Simulation summary

compound  symmetry  system  theory  remark  mean radial displacement of the defect's first coordination shell (positive outward) [Å]  largest atomic shift in the host crystal [Å]
La3HfSb5  P63/mcm  neutral Sb-on-Hf antisite, 36-atom cell  DFT-r2SCAN  -  0.070  0.137
GeSiC  #1  neutral missing Ge atom (V_{Ge}) (site 1 of 4), supercell of 48 atoms  DFT-r2SCAN  -  -0.258  0.477
ScTi2Co3  P4/mmm  neutral Co-on-Ti antisite, 24-atom cell  DFT-r2SCAN  doubtful  -0.017  0.090
BiCaO3  #15  neutral missing O atom (V_{O}) (site 2 of 3), supercell of 40 atoms  DFT-r2SCAN  -  0.089  0.722
AgPt3Ca4  #166  neutral Ca on the Pt site (Ca_{Pt}) (8-fold site), supercell of 32 atoms  DFT-r2SCAN  -  0.207  0.226
AgScTe2  #10  neutral missing Te atom (V_{Te}) (site 2 of 2), supercell of 32 atoms  DFT-PBEsol  -  -0.362  1.440
ScZrCoSi2  C2/m  neutral Co-on-Zr antisite, 30-atom cell  DFT-r2SCAN  -  -0.020  0.104
PdFe15  #221  neutral missing Fe atom (V_{Fe}) (site 1 of 4), supercell of 32 atoms  DFT-r2SCAN  -  -0.129  0.129
YSiO  #166  neutral missing Si atom (V_{Si}), supercell of 24 atoms  DFT-r2SCAN  -  -0.145  0.146
CuMgBaAs2  #119  neutral missing Cu atom (V_{Cu}), supercell of 25 atoms  DFT-r2SCAN  -  0.232  0.232
CuAg7  #123  neutral missing Ag atom (V_{Ag}) (site 2 of 4), supercell of 32 atoms  DFT-r2SCAN  -  -0.032  0.053
Ru2LaSrSi2  #99  neutral missing Ru atom (V_{Ru}), supercell of 24 atoms  DFT-r2SCAN  -  -0.082  0.143